* cristobalite-type BPO₄, element: O, hole: whole: DFT-r2SCAN first peak position above the first inflection point 1.9 eV